## Sn3(PO4)Br3 [R3, rhombohedral]
r2SCAN+rVV10 results
magnetic moment per atom: 0.00 μB/atom

## BeCN2 [I-4m2, tetragonal]
r2SCAN+rVV10 results
formation energy per atom: -0.57 eV/atom

## CaPt(CN)2 [Cmcm]
r²SCAN results
DOS at the Fermi level: 0.062 per eV per atom

## VMnOs2 [Fm-3m, cubic]
r²SCAN results
volumetric mass density: 14.88 g cm⁻³
crystal binding energy relative to isolated atoms: 6.27 eV/atom
DOS at the Fermi level: 0.477 per eV per atom

## BaPbZrO4 [Cm, monoclinic]
HSE results
theoretical electronic band gap: 3.12 eV

## NaH2BS3O12 [C2, monoclinic]
r²SCAN results
electronic dielectric permittivity εel (r2SCAN meta-GGA): 2.01

## Ge5P4 [C2/m, monoclinic]
r²SCAN results
atomic volume: 24.2 Å^3/atom

## MoO(PO4) [P4/n]
r2SCAN+U+rVV10 results
volumetric mass density: 4.32 g cm⁻³
decomposition energy (negative if stable): -44 meV per atom
experiment: density 4.19 g/cm³ (single crystal, X-ray density, X-ray diffraction)